Calculated properties

HSE06 on r²SCAN geometries gives a Ga atom (with a share of the trapped electrons; neighbours O at 1.89, 1.91 and 1.94 Å; nearest metal Ga at 2.41 Å; 4.45 Å from the defect) at interstitial H (charge -1; as a hydroxyl; nearest metals Ga at 2.3 Å, Ga at 2.5 Å, Ga at 2.6 Å, Ga at 2.7 Å and Ga at 2.7 Å) in amorphous In-Ga mixed oxide with a molar In-to-Ga ratio of 1:5 (remark: such values missed their lab check; a learned potential made the glass; metals trap two of the electrons, and in HSE06 such forms are almost never as stable as charge +1; includes a lasting rearrangement of the glass) a ⁷¹Ga quadrupole coupling constant (C_Q) of -13.1 MHz and an asymmetry η_Q of the quadrupole coupling tensor of 0.54. BEEF-vdW on rescaled rev-vdW-DF2 geometries gives atomic C at the stepped Rh(211) surface (1.4 C/nm², most stable site) (remark: the same calculation in rev-vdW-DF2 missed its lab check on pure metals) a chemisorption energy of C for μ_C = E(CH₄) − 2 E(H₂) (gas-phase references, negative if exothermic) of 1.09 eV. a collision-limit estimate on PBE0-D3(BJ) predicts that the gas-phase reaction [Cu(iPr-amd)]2 → 2 Cu(iPr-amd) (iPr-amd: N,N'-diisopropylacetamidinato) (remark: not checked against measurements; the functionals disagree widely) has an upper-limit estimate of log10(k_∞ / s⁻¹) at T = 200 °C of -23.5, an upper-limit estimate of log10(k_∞ / s⁻¹) at T = 300 °C of -15.7 and an upper-limit estimate of log10(k_∞ / s⁻¹) at T = 400 °C of -10.2. rev-vdW-DF2 predicts that an antiparallel bilayer of MgCl2 on PtSe2 in AbC BaC stacking (sites lettered from the bottom, anions in capitals, strained to a common lattice) (remark: not checked against measurements) has a potential step ΔV (upper minus lower vacuum) of 170.6 mV, an interlayer shear mode frequency in the rigid-layer approximation of 17.0 cm-1 and a layer-breathing phonon frequency with the layers treated as rigid of 34.2 cm-1.